Computed values

- In2ZrCl6 [C2/m, no. 12], (0 0 1) surface, 22.9 Å thick layer: PET-MAD-S 1.6 (machine-learned potential) (remark: doubtful) surface formation energy 0.02 J m⁻²
- Ba2CdTeO6 [Fm-3m], (110) surface, 11.8 Å film: HSE06 hybrid DFT surface formation energy 1.00 J m⁻²
- ScTi4Ir5 [P4/mmm, no. 123], (1 0 1) surface, 8.7 Å thick layer: DFT (PBEsol) surface formation energy 2.66 J m⁻²
- KHO [P2_1/c, no. 14], (0 1 0) surface, 9.8 Å thick layer: r2SCAN meta-GGA surface formation energy 0.41 J m⁻²
- TaCo4Al3 [I4/mmm, no. 139], (1 0 0) surface, 6.1 Å thick layer: r2SCAN meta-GGA surface formation energy 2.39 J m⁻²
- rhombohedral Ni3Se2 [R32, no. 155], (10-10) surface, 6.9 Å thick layer: MS1 (remark: doubtful: it includes the strain energy of another functional's geometry) surface formation energy 0.87 J m⁻²
- Zr2Pd2AlSb [I-42d, no. 122], (1 1 0) surface, 8.8 Å thick layer: DFT (PBEsol) surface formation energy 1.84 J m⁻²
- ordered Mg0.25Cd0.75S0.25Te0.75 [P3m1, no. 156], (11-20) surface, 8.9 Å thick layer: mBEEF (remark: doubtful: it includes the strain energy of another functional's geometry) surface formation energy 0.17 J m⁻²